Calculated properties

Crystal  Space group  System  Method  Shortest Cl-Mo interatomic distance [Å]  Distance from Cl to the nearest ideal Mo lattice site [Å]
Mo  Im-3m  interstitial Cl, most stable site, Cl next to 4 Mo  r2SCAN  2.17  1.76